Computed values

When a thin film exposing the (010) face of Mg₂Zn₃Al₂ (about 10 Å thick (on the ordered crystal's own axes)) is calculated with HISS, the work function is 4.22 eV.

We ran SG4 on SrCa2Ga9 (space group R-3m) and found that its energy of formation is -0.39 eV/atom.

We ran HSE12s on ordered Hg₀.₂₅Zn₀.₇₅S₀.₂₅Te₀.₇₅ (space group P3m1, No. 156) and found that its computed band gap is 0.55 eV.

When a tungsten atom occupying a niobium lattice site (next to 3 S and 3 Se) in ordered LiNbSe₁.₅S₀.₅ (space group P3m1, No. 156) (1 in 8) is calculated with GGA-PBEsol, the substitution energy is 2.72 eV.

We ran r²SCAN on a carbon atom occupying a nitrogen lattice site (site 3 of 5) in ordered Hf₀.₂Zr₀.₂Ti₀.₆N (space group R3m, No. 160) (5% C) and found that its lattice constant a is 3.095 Å, its lattice constant c is 37.89 Å, its mean distance from the doped site to its 6 nearest neighbours is 2.137 Å and its change in volume per atom is 0.326 %.

We ran HSE on VPt₃ (space group P6₃/mmc, No. 194) and found that its computed band gap is 0.00 eV.

We ran MS-PBEl on Y4NbN5 (space group I4) and found that its density of states within about 0.2 eV of the Fermi level is 0.279 states/eV per atom.

When VNi₂Al (space group Fm-3m, No. 225) is calculated with r²SCAN, the density of states within about 0.4 eV of the Fermi level is 0.924 states/eV per atom.